Calculated properties

| crystal | space group | case | theory | density of states within about 0.4 eV of the Fermi level [states/eV per atom] |
|---|---|---|---|---|
| ruthenium platinum palladium silicide Ru₃PtPd₂Si₃ | Pm | neutral vacant Pt site, supercell of 36 atoms | HISS | 0.409 |